Computed values

With r2SCAN+rVV10, we obtain for a single Au adatom on Ir(111) a nearest-neighbour distance to Ir at the saddle point for the most facile hop of 2.61 Å, a height above the topmost atom of the clean surface at the saddle point of the lowest-barrier hop of 2.21 Å, a Bader charge at the saddle point of the lowest-barrier hop of -0.07 e and an unsigned Hirshfeld spin moment of the adatom in the transition state for the easiest hop of 0.00 Bohr magnetons. Calculations on a lone ruthenium adatom on a pseudomorphic Ir monolayer film on Rh(111) with PBEsol (remark: functionals disagree on its spin; the added element's arrangement is assumed) yield a shortest distance to an Ir atom at the most stable adsorption site of 2.38 Å, an adatom height at the lowest-energy site, relative to the outermost atom of the clean surface of 1.77 Å, a q_Bader at the most stable adsorption site of 0.23 e, a magnitude of the adatom's Hirshfeld magnetic moment (spin only) at the lowest-energy site of 0.34 Bohr magnetons and a hcp-hollow energy minus fcc-hollow energy of -0.109 eV.